Calculations on the gas-phase dissociative electron attachment e⁻ + AsMe2(NEt2) → AsMe2 + NEt2⁻ with r2SCAN-D4//ωB97X-D3(BJ) (remark: not checked against measurements) yield a thermochemical threshold energy at 0 K of 1.49 eV.
Calculations on the gas-phase dissociative electron attachment e⁻ + SbH2(NHtBu) → SbH2 + NHtBu⁻ with CCSD(T)//ωB97X-D3(BJ) (remark: not checked against measurements) yield a thermochemical threshold energy at 0 K of 1.55 eV.